Within GGA-PBEsol, CsLiF2 [P4/mmm] (remark: doubtful: the cell and its end members may not have kept one structure) is found to have a mixing energy relative to LiF and CsF in the Fm-3m structure of 488.6 meV/atom.